| Crystal | Space group | Method | Remark | ΔHf [eV per atom] |
|---|---|---|---|---|
| HfW₄Si₃C₈ | P3m1 | DFT (LDA) | doubtful: it includes the strain energy of another functional's geometry | 0.32 |
| CoNiAs | F4̄3m | DFT (PBEsol) | - | -0.22 |
| Sc₃CAs | Cmcm | r2SCAN+SOC | - | -1.06 |
| Hf₂Zr₂S₇Se | P3m1 | MACE-MPA-0+D3(BJ) (machine-learned potential) | - | -1.63 |